DFT results

Compound & Case & Functional & Remark & Result \\
\hline
amorphous TiO2 with 4.1 OH per nm² after the reaction O-H* + MoO2(acac)2 → O-MoO2(acac)* + Hacac & reaction MoO2(acac)* + H2 → MoHO2* + Hacac, cell footprint 1.46 nm², gas pressure set to 10 Pa & transition-state theory on r²SCAN+rVV10 & not checked against measurements; one patch of a glass that a learned potential made; the precursor's own reaction is doubtful & −k_B d ln k_des/d(1/T) of the gaseous product at 250 °C 1.23 eV; log10 of the pre-exponential factor for product desorption in s⁻¹ at 250 °C 18.1; 250 °C desorption rate constant of the gaseous product, as log10(k/s⁻¹) 6.3 \\
a-HfO2 with an OH site density of 6.7 sites/nm² & reaction [CH3S]* + HfCl4 → Cl* + [CH3S]HfCl3 at a full inhibitor layer of methanethiol (bound by MeSH + OH* → CH3S* + H2O; 3.3 per nm²), less one molecule per cell,, cell footprint 1.19 nm², gas pressure set to 10 Pa & transition-state theory on rev-vdW-DF2//r²SCAN+rVV10 & not checked against measurements; in the adsorbed product the ligand only bridges to the surface; one patch of a glass that a learned potential made; with estimated vibrations & −k_B d ln k_des/d(1/T) of the gaseous product at 250 °C 1.36 eV; 250 °C desorption rate constant of the gaseous product, as log10(k/s⁻¹) 6.1 \\